Computed values

## cubic Ba2InO6Zr (Fm-3m)
r2SCAN results
unscreened plasma energy of the conduction electrons: 2.15 eV
energy of the lowest plasmon mode: 1.38 eV
spectral width of the transmission window above the plasmon: 4.44 eV
total solar absorptance of an opaque surface: 76 %
luminous transmittance of a 10 nm thick film: 97 %
average imaginary part of the interband relative permittivity (800–2500 nm): 1.7

## Sc8CO4N3 (R-3m)
r2SCAN results
unscreened plasma energy of the conduction electrons: 5.28 eV
minimum Drude plasma frequency over polarization directions: 4.95 eV
energy of the lowest plasmon mode: 2.12 eV
spectral width of the transmission window above the plasmon: 0.49 eV
plasmonic figure of merit −ε′/ε″ at 633 nm: 1.1
total solar absorptance of an opaque surface: 42 %

## orthorhombic Al3Au4Ca2 (Cmce)
r2SCAN results
unscreened plasma energy of the conduction electrons: 4.28 eV
minimum Drude plasma frequency over polarization directions: 3.84 eV
energy of the lowest plasmon mode: 9.38 eV
plasmonic figure of merit −ε′/ε″ at 633 nm: 0.86
total solar absorptance of an opaque surface: 27 %
luminous transmittance of a 10 nm thick film: 26 %

## hexagonal Al3YZr5 (P6_3/mcm)
r2SCAN results
unscreened plasma energy of the conduction electrons: 3.09 eV
minimum Drude plasma frequency over polarization directions: 2.91 eV
energy of the lowest plasmon mode: 15.08 eV
total solar absorptance of an opaque surface: 46 %
luminous transmittance of a 10 nm thick film: 22 %
spectral extent of optical hyperbolicity: 0.00 eV

## Zr2Pd4In3 (P-3m1)
r2SCAN results
unscreened plasma energy of the conduction electrons: 3.29 eV
minimum Drude plasma frequency over polarization directions: 3.00 eV
energy of the lowest plasmon mode: 12.38 eV
total solar absorptance of an opaque surface: 47 %
luminous transmittance of a 10 nm thick film: 28 %
spectral extent of optical hyperbolicity: 0.00 eV

## cubic Fe3Rh (Fm-3m)
r2SCAN results
unscreened plasma energy of the conduction electrons: 5.55 eV
energy of the lowest plasmon mode: 8.80 eV
plasmonic figure of merit −ε′/ε″ at 633 nm: 0.24
total solar absorptance of an opaque surface: 37 %
luminous transmittance of a 10 nm thick film: 22 %
average imaginary part of the interband relative permittivity (800–2500 nm): 42

## Pt2IrTe6 (P-31m)
r²SCAN+rVV10 results
unscreened plasma energy of the conduction electrons: 3.99 eV
minimum Drude plasma frequency over polarization directions: 3.15 eV
energy of the lowest plasmon mode: 19.27 eV
total solar absorptance of an opaque surface: 44 %
luminous transmittance of a 10 nm thick film: 20 %
spectral extent of optical hyperbolicity: 0.00 eV

## Hf2Co (Pnma)
r2SCAN results
unscreened plasma energy of the conduction electrons: 3.09 eV
minimum Drude plasma frequency over polarization directions: 2.67 eV
energy of the lowest plasmon mode: 17.06 eV
total solar absorptance of an opaque surface: 47 %
luminous transmittance of a 10 nm thick film: 21 %
spectral extent of optical hyperbolicity: 0.00 eV

## tetragonal CIn2Ni6 (P4/mmm)
r2SCAN results
unscreened plasma energy of the conduction electrons: 3.36 eV
minimum Drude plasma frequency over polarization directions: 3.07 eV
energy of the lowest plasmon mode: 14.93 eV
plasmonic figure of merit −ε′/ε″ at 633 nm: 0.28
total solar absorptance of an opaque surface: 42 %
luminous transmittance of a 10 nm thick film: 35 %

## orthorhombic Ir5SbSc2 (Pbam)
r2SCAN results
unscreened plasma energy of the conduction electrons: 2.18 eV
minimum Drude plasma frequency over polarization directions: 1.98 eV
energy of the lowest plasmon mode: 13.50 eV
total solar absorptance of an opaque surface: 43 %
luminous transmittance of a 10 nm thick film: 12 %
spectral extent of optical hyperbolicity: 0.00 eV

## tetragonal AlFe5Ti4 (P4/mmm)
r2SCAN results
unscreened plasma energy of the conduction electrons: 3.58 eV
minimum Drude plasma frequency over polarization directions: 2.27 eV
energy of the lowest plasmon mode: 16.82 eV
total solar absorptance of an opaque surface: 45 %
luminous transmittance of a 10 nm thick film: 12 %
spectral extent of optical hyperbolicity: 0.00 eV

## Au3InGa7 (R-3c)
r2SCAN results
unscreened plasma energy of the conduction electrons: 5.03 eV
minimum Drude plasma frequency over polarization directions: 4.97 eV
energy of the lowest plasmon mode: 13.89 eV
plasmonic figure of merit −ε′/ε″ at 633 nm: 0.78
total solar absorptance of an opaque surface: 24 %
luminous transmittance of a 10 nm thick film: 13 %

## monoclinic Ge2Pt5 (C2/c)
r2SCAN results
unscreened plasma energy of the conduction electrons: 3.43 eV
minimum Drude plasma frequency over polarization directions: 3.12 eV
energy of the lowest plasmon mode: 22.11 eV
plasmonic figure of merit −ε′/ε″ at 633 nm: 0.14
total solar absorptance of an opaque surface: 38 %
luminous transmittance of a 10 nm thick film: 22 %

## monoclinic Ag2CaGe (Cm)
r2SCAN results
unscreened plasma energy of the conduction electrons: 3.17 eV
minimum Drude plasma frequency over polarization directions: 2.52 eV
energy of the lowest plasmon mode: 11.63 eV
total solar absorptance of an opaque surface: 44 %
luminous transmittance of a 10 nm thick film: 27 %
spectral extent of optical hyperbolicity: 0.00 eV

## tetragonal Fe8Ni (I4/mmm)
r2SCAN results
unscreened plasma energy of the conduction electrons: 6.20 eV
minimum Drude plasma frequency over polarization directions: 6.05 eV
energy of the lowest plasmon mode: 7.08 eV
plasmonic figure of merit −ε′/ε″ at 633 nm: 0.20
total solar absorptance of an opaque surface: 37 %
luminous transmittance of a 10 nm thick film: 24 %

## tetragonal Al6CrZr (P4/mmm)
r2SCAN results
unscreened plasma energy of the conduction electrons: 4.19 eV
minimum Drude plasma frequency over polarization directions: 3.50 eV
energy of the lowest plasmon mode: 16.64 eV
total solar absorptance of an opaque surface: 45 %
luminous transmittance of a 10 nm thick film: 18 %
spectral extent of optical hyperbolicity: 0.00 eV

## rhombohedral La3Pd2Rh7 (R-3m)
r2SCAN results
unscreened plasma energy of the conduction electrons: 3.29 eV
minimum Drude plasma frequency over polarization directions: 2.67 eV
energy of the lowest plasmon mode: 10.26 eV
plasmonic figure of merit −ε′/ε″ at 633 nm: 0.28
total solar absorptance of an opaque surface: 36 %
luminous transmittance of a 10 nm thick film: 20 %

## tetragonal ordered Sr4As0.5P2.5 (I-4)
r²SCAN+rVV10 results
unscreened plasma energy of the conduction electrons: 1.65 eV
energy of the lowest plasmon mode: 1.38 eV
spectral width of the transmission window above the plasmon: 0.00 eV
total solar absorptance of an opaque surface: 72 %
luminous transmittance of a 10 nm thick film: 88 %
spectral extent of optical hyperbolicity: 0.00 eV

## tetragonal Mg3Rh2 (P4/mbm)
r2SCAN results
unscreened plasma energy of the conduction electrons: 2.73 eV
minimum Drude plasma frequency over polarization directions: 1.95 eV
energy of the lowest plasmon mode: 13.02 eV
plasmonic figure of merit −ε′/ε″ at 633 nm: 0.19
total solar absorptance of an opaque surface: 42 %
luminous transmittance of a 10 nm thick film: 32 %

## tetragonal BaGePdSn2 (I4mm)
r2SCAN results
unscreened plasma energy of the conduction electrons: 4.26 eV
minimum Drude plasma frequency over polarization directions: 3.60 eV
energy of the lowest plasmon mode: 12.08 eV
total solar absorptance of an opaque surface: 41 %
luminous transmittance of a 10 nm thick film: 19 %
spectral extent of optical hyperbolicity: 0.00 eV

## monoclinic CuLa3Ru (C2/m)
r2SCAN results
unscreened plasma energy of the conduction electrons: 2.36 eV
minimum Drude plasma frequency over polarization directions: 2.12 eV
energy of the lowest plasmon mode: 10.54 eV
plasmonic figure of merit −ε′/ε″ at 633 nm: 0.04
total solar absorptance of an opaque surface: 39 %
luminous transmittance of a 10 nm thick film: 19 %

## tetragonal AsMg2Ru2 (P4/mbm)
r2SCAN results
unscreened plasma energy of the conduction electrons: 3.35 eV
minimum Drude plasma frequency over polarization directions: 2.52 eV
energy of the lowest plasmon mode: 12.26 eV
total solar absorptance of an opaque surface: 48 %
luminous transmittance of a 10 nm thick film: 21 %
spectral extent of optical hyperbolicity: 0.14 eV

## rhombohedral Ca2InPd (R3m)
r²SCAN+rVV10 results
unscreened plasma energy of the conduction electrons: 3.51 eV
minimum Drude plasma frequency over polarization directions: 1.89 eV
energy of the lowest plasmon mode: 10.73 eV
plasmonic figure of merit −ε′/ε″ at 633 nm: 0.55
total solar absorptance of an opaque surface: 43 %
luminous transmittance of a 10 nm thick film: 49 %

## ZrIrPtCu (Pmmm)
r2SCAN results
unscreened plasma energy of the conduction electrons: 3.32 eV
minimum Drude plasma frequency over polarization directions: 3.22 eV
energy of the lowest plasmon mode: 13.69 eV
total solar absorptance of an opaque surface: 42 %
luminous transmittance of a 10 nm thick film: 10 %
spectral extent of optical hyperbolicity: 0.00 eV

## orthorhombic NiRh4 (Immm)
r2SCAN results
unscreened plasma energy of the conduction electrons: 6.50 eV
minimum Drude plasma frequency over polarization directions: 5.90 eV
energy of the lowest plasmon mode: 9.07 eV
plasmonic figure of merit −ε′/ε″ at 633 nm: 1.1
total solar absorptance of an opaque surface: 18 %
luminous transmittance of a 10 nm thick film: 11 %

## MgCu4P3 (P4/mmm)
r2SCAN results
unscreened plasma energy of the conduction electrons: 3.94 eV
minimum Drude plasma frequency over polarization directions: 3.77 eV
energy of the lowest plasmon mode: 18.48 eV
total solar absorptance of an opaque surface: 56 %
luminous transmittance of a 10 nm thick film: 35 %
spectral extent of optical hyperbolicity: 0.00 eV

## orthorhombic Ag4Ga2Y (Cmmm)
r2SCAN results
unscreened plasma energy of the conduction electrons: 6.01 eV
minimum Drude plasma frequency over polarization directions: 5.46 eV
energy of the lowest plasmon mode: 10.65 eV
plasmonic figure of merit −ε′/ε″ at 633 nm: 0.89
total solar absorptance of an opaque surface: 30 %
luminous transmittance of a 10 nm thick film: 38 %

## Fe2AlGe (P4/mmm)
r2SCAN results
unscreened plasma energy of the conduction electrons: 4.40 eV
minimum Drude plasma frequency over polarization directions: 4.28 eV
energy of the lowest plasmon mode: 20.30 eV
plasmonic figure of merit −ε′/ε″ at 633 nm: 0.02
total solar absorptance of an opaque surface: 48 %
luminous transmittance of a 10 nm thick film: 32 %

## tetragonal GePt2Rh (P4/mmm)
r2SCAN results
unscreened plasma energy of the conduction electrons: 3.65 eV
minimum Drude plasma frequency over polarization directions: 3.53 eV
energy of the lowest plasmon mode: 20.90 eV
total solar absorptance of an opaque surface: 41 %
luminous transmittance of a 10 nm thick film: 9 %
spectral extent of optical hyperbolicity: 0.00 eV

## cubic ordered Sr0.5Ca0.5Pd2 (F-43m)
r2SCAN results
unscreened plasma energy of the conduction electrons: 3.27 eV
energy of the lowest plasmon mode: 8.39 eV
plasmonic figure of merit −ε′/ε″ at 633 nm: 0.30
total solar absorptance of an opaque surface: 43 %
luminous transmittance of a 10 nm thick film: 29 %
average imaginary part of the interband relative permittivity (800–2500 nm): 32

## monoclinic Ba3Ga4Ge2 (C2/m)
r2SCAN results
unscreened plasma energy of the conduction electrons: 2.40 eV
minimum Drude plasma frequency over polarization directions: 1.80 eV
energy of the lowest plasmon mode: 11.12 eV
total solar absorptance of an opaque surface: 58 %
luminous transmittance of a 10 nm thick film: 31 %
spectral extent of optical hyperbolicity: 0.00 eV

## monoclinic SbSe4Te (P2/m)
r²SCAN+rVV10 results
unscreened plasma energy of the conduction electrons: 2.63 eV
minimum Drude plasma frequency over polarization directions: 2.45 eV
energy of the lowest plasmon mode: 7.62 eV
interband absorption onset energy: 0.41 eV
total solar absorptance of an opaque surface: 56 %
luminous transmittance of a 10 nm thick film: 19 %